Sn2TeSe6 [C2/m], (10-1) surface, ending in Se over half a plane of Se, Te, half a plane of Se and Sn, from the bulk band edges by r2SCAN+rVV10 => ionization potential 5.73 eV
SrZr(BO3)2 [R-3], (10-14) slab, terminated by O over O and SrZrB2O2, from the bulk band edges by HSE06 => ionization potential 7.80 eV
InCrO4F [C2/m], (11-1) slab, terminated by O (out of CrO) over Cr (out of CrO) and 2 O, from the bulk band edges by r²SCAN => ionization potential 9.20 eV
cubic ZIS [Fd-3m], (211) slab, terminated by half a plane of InS2 over ZnInS2, from the bulk band edges by r²SCAN => ionization potential 7.38 eV
CaLaAl3O7 [Cmm2], (100) surface, ending in half a plane of O over La2Al2O4, from the bulk band edges by r²SCAN => ionization potential 6.52 eV
Zn4P6ON12 [I-43m], (100) slab, terminated by half a plane of P over 2 Zn, from the bulk band edges by r²SCAN => ionization potential 6.75 eV
ordered Ga0.75Al0.25Sb [P-43m], (210) slab, terminated by half a plane of Ga over 2 Sb, from the bulk band edges by r2SCAN+rVV10 => ionization potential 4.61 eV
ordered W0.25Mo0.75Se2 [P-6m2], (0001) slab, terminated by Se over Mo, Se, Se and W, from the bulk band edges by HSE06 => ionization potential 5.31 eV
Ca2AlSbO6 [P21/c], (10-1) slab, terminated by 2 O over O, from the bulk band edges by HSE06 => ionization potential 7.62 eV
ordered CdGe0.5Si0.5P2 [I-4], (001) slab, terminated by half a plane of P over CdGe, from the bulk band edges by r²SCAN => ionization potential 5.62 eV
AgVP2S6 [P2/c], (100) slab, terminated by S over 2 S, from the bulk band edges by HSE06 => ionization potential 6.56 eV
potassium hexabromostannate [P4/mnc], (101) slab, terminated by Br over KBr, from the bulk band edges by HSE06 => ionization potential 7.25 eV
PbAl2O4 [Ama2], (010) surface, ending in 2 Al over 3 O, from the bulk band edges by HSE06 => ionization potential 7.65 eV
yttrium thiophosphate [I41/acd], (213) slab, terminated by S (out of PS) over 2 S (out of Y2S2), S, 2 S, 2 Y (out of Y2S2), P (out of PS) and P3S3, from the bulk band edges by HSE06 => ionization potential 7.15 eV
tephroite (manganese(II) orthosilicate), (110) slab, terminated by 2 O over SiO, from the bulk band edges by r2SCAN+U => ionization potential 6.39 eV
ordered Mg0.75Zn0.25Se [P-43m], (110) slab, terminated by Mg2Se2 over MgZnSe2, from the bulk band edges by HSE06 => ionization potential 6.64 eV